Simulation summary

Q: What does RPBE//r2SCAN+rVV10 give for the reaction C2H5* → H* + C2H4(g) (β-hydride elimination; the group's β H atom goes to a surface As atom that is three or more bonds from its site) at two bonded surface atoms (In-C2H5 and bare As) on otherwise clean InAs(110) surface (A = 1.57 nm² per surface cell) (remark: not checked against measurements)?
A: The activation barrier (largest rise from a minimum to a saddle) is 1.40 eV and the reverse barrier (from the adsorbed products) is 0.77 eV.